Experimentally, undoped Cu2SiS3 (phase not stated) has a band gap of 2.56 eV. When V substituting for Si in Cu2SiS3 (Cmc21) (1 in 6) is calculated with TPSSh (remark: doubtful), the calculated maximum gap around the Fermi energy is 0.910 eV.
When a (001)-oriented PtCuAl4 surface (No. 12) (film thickness 14.1 Å) is calculated with DFT-PBEsol, the surface formation energy is 1.91 J/m2.
We ran DFT (LDA) on a (110)-oriented Ni3Sn2Sb surface (No. 63) (film thickness 5.9 Å) and found that its workfunction is 4.61 eV.
When ordered AlAs0.2Sb0.8 (No. 44) is calculated with HSE12s+SOC, the calculated band gap is 1.39 eV.